Computed values

HSE06@PBE run on NaLi₅P₂ (P3m1), biaxially strained by -1% in the (0001) plane finished: computed band gap Eg = 1.54 eV
DFT-r2SCAN run on MgCdSeTe (Pmm2) finished: volume per atom = 30.9 A^3/atom
AM05 run on Nb₄SiSe₄, 2D sheet, fixed Nb₄SiTe₄ cell (remark: doubtful) finished: electron work function = 5.26 eV
DFT-PBE run on GaSe, 2D sheet, uniaxial strain εxx = -1%, x ∥ shortest lattice vector finished: elastic strain energy = 0.762 meV/atom, 2D uniaxial stress σ (positive in tension) = -0.686 N/m
r²SCAN+rVV10 run on BiSbS₃ (R3m) finished: E_form = -0.39 eV atom⁻¹
PBE+D3(BJ) run on Mo4S6SeTe (Pm), at 2 GPa finished: volume per atom = 17.7 A^3/atom
DFT-PBE run on GaSn3 (Fm-3m), at 3 GPa finished: computed band gap Eg = 0.00 eV
DFT-PBEsol run on Na6LiAgS4 (C2/m), -1% biaxial strain in the (010) plane finished: elastic strain energy = 0.833 meV/atom, mean in-plane normal stress in the tension-positive convention = -0.539 GPa
DFT-PBE run on HfVO₄ (P2₁), biaxially strained by +3% in the (010) plane finished: net spin moment = 0.17 Bohr magnetons per atom
PET-OMAD-S (machine-learned potential) run on ZrN (P6₃/mmc) (remark: without LO-TO splitting) finished: top zone-centre optical mode = 630 cm⁻¹
MEAM (force field) run on MnFeCo₂ (P2/m), +3% uniaxial strain parallel to [100] finished: elastic strain energy = 8.788 meV/atom, uniaxial tensile stress (negative in compression) = 7.997 GPa
SCAN run on Hf₂SSe₃, 2D sheet, +1.5% in-plane biaxial strain finished: computed minimum direct energy gap = 1.231 eV